Simulation summary

Calculations on VSnTiS6 (Cm) with HSE06+D3(BJ) yield a net spin moment of 0.11 μB/atom.